First-principles data

formula, case, method, remark, nearest nonbonded approach of adsorbate H to surface F [angstrom], largest change in C-C bond length on adsorption [angstrom], largest adsorption-induced change in Pt-C bond length [angstrom]
"Pt(MeCp)Me3 adsorbed on fluorinated rutile SnO2(110), with 4.7 terminal F and 4.7 bridging F per nm²", "coverage 0.78 per nm², intact", r2SCAN+rVV10, "the gap nearly closes, so it's sensitive to the cell and method", 2.31, -0.031, 0.028